| Compound | Symmetry | Functional | Result |
|---|---|---|---|
| ordered Al4Sb1.5As1.5Bi | Fmm2, #42 | mBJ | direction-averaged hole mass m_h (harmonic mean) 0.206 mₑ |
| ZrSnSi2SO7 | Cm, #8 | DFT-LDA | direction-averaged hole mass m_h (harmonic mean) 1.221 mₑ; formation energy referenced to the Cm phases of Zr2Si2SO7 and Sn2Si2SO7 -31.79 meV atom⁻¹ |